Sn2Pt3S5Se5 in P3m1 was studied in r²SCAN+D3(BJ), where its formation energy equals -0.48 eV/atom.
Within PET-OMat-S (machine-learned potential), MgAg4Sn in F-43m is found to have a shear modulus (Hill average) of 23.22 GPa, a Young's modulus (Hill average) of 62.77 GPa, an elastic constant C11 of 89.77 GPa, an elastic constant C12 of 60.64 GPa, an elastic constant C44 of 31.75 GPa and a Poisson's ratio (Hill average) of 0.351.
Zr3IrCo2 in P-3m1 was studied in DFT-PBEsol, where its magnetic moment equals 0.31 μB/atom.
Within DFT-PBEsol, Al6N5Sb in R3 is found to have a volume of 12.6 Å³/atom.
Within DFT-r2SCAN, CoNiAl2 in P21/m is found to have a formation energy of -0.30 eV/atom.
Within SCAN+rVV10, Ba2FeO5 in I4mm (spins parallel) is found to have a magnetic moment of 0.26 μB/atom.
ordered SnS0.25Se0.75 in C2/m (uniaxial [001] strain of -0.8%) was studied in SCAN, where its volume equals 26.3 Å³/atom.
Rb2Li2SeTe in P4mm was studied in rSCAN, where its calculated smallest direct gap equals 2.762 eV.
Within optB88-vdW, CuZnGa2 in Cmcm (-1% biaxial strain in the (010) plane) is found to have a density of states within about 0.2 eV of the Fermi level of 0.243 states/eV per atom.
Within DFT-r2SCAN, Rh6CoNiAl8 in I4/mmm (-1.5% biaxial strain in the (001) plane) is found to have a calculated band gap of 0.00 eV.
Within DFT-r2SCAN, Ba3Lu2Se6 in I4/mmm is found to have a volume of 33.1 Å³/atom.
Mg4VO5 in I4/m (parallel magnetic moments) was studied in DFT-r2SCAN, where its magnetic moment equals 0.30 μB/atom.
Within SevenNet-l3i5 (machine-learned potential), HfTiRhCu3 in P4mm is found to have an elastic constant C44 of 49.88 GPa and a Poisson's ratio (Hill average) of 0.369.
Within DFT-PBEsol, SrIrRhO6 in P-31m is found to have a magnetic moment of 0.08 μB/atom.
Sc3As2Se in C2/c was studied in DFT (LDA) (remark: doubtful: it includes the strain energy of another functional's geometry), where its formation energy equals -1.64 eV/atom.
Within DFT-PBEsol, PuSe in Pm-3m is found to have an elastic constant C12 of 52.79 GPa, an elastic constant C44 of 43.67 GPa, a largest spin moment on one atom of 5.276 μB, a Poisson's ratio (Hill average) of 0.274, a longitudinal speed of sound in a polycrystal of 3.382 km/s and a transverse speed of sound in a polycrystal of 1.889 km/s.